Calculated properties

Q: What does HSE06 give for IrMn$_{2}$N(11$\bar{2}$0) (P$\bar{6}$m2) (11.9 Å film) (remark: doubtful: the result may owe much to the strain of another method's geometry)?
A: The work function is 3.89 eV.